{"formula": "W3Al8", "sg": "C2/m", "case": "(10-1) surface", "xc": "DFT (r2SCAN)", "WF [eV]": 3.91}
{"formula": "Rh2FeIn", "sg": "Fm-3m, cubic", "case": "(110)-oriented surface", "xc": "DFT (r2SCAN)", "WF [eV]": 4.57}